Computed values

r2SCAN meta-GGA predicts that Au on Ti's site at the top of the slip by 1/3[-12-10] on (10-10) in Ti (P63/mmc) (remark: this method probably overstates the magnetism) has a magnetic moment of the gold atom on the lattice site closest to the fault of 0.03 μ_B and a magnetic moment of Au far from the fault of 0.00 μ_B.